compound & symmetry & system & method & remark & result \\
\hline
rocksalt MgO & - & vacancy on the Mg sublattice complexed with Sc on the Mg site, charge +2, spin 3/2, about C2v symmetry, nucleus: O with 6 Mg at 2.09 to 2.13 Å, 5.12 Å from the atom with the most spin, mean of 2 alike & DD-PBE0 on HSE06 geometries & - & isotropic ¹⁷O hyperfine constant A_iso -0.74 MHz; electron–nuclear dipolar coupling constant T for ¹⁷O (A∥ = A_iso + 2T) -1.51 MHz; C_Q(¹⁷O) -0.72 MHz; local spin population from Voronoi analysis 0.024 electrons \\
bixbyite In2O3 & Ia-3 & Al on In's site next to Mg on In's site, charge 0, spin 1/2, on the In site with 6 O at a mean 2.18 Å and the In site with 6 O at a mean 2.19 Å, about C1 symmetry, nucleus: O with 1 Al at 1.97 Å and 2 In at 2.26 to 2.35 Å, with the most spin & r2SCAN on HSE06 geometries & a lower, rearranged state exists; in a test radical the isotropic part was over 25% off the all-electron value & isotropic ¹⁷O hyperfine constant A_iso -83.1 MHz; electron–nuclear dipolar coupling constant T for ¹⁷O (A∥ = A_iso + 2T) -102 MHz \\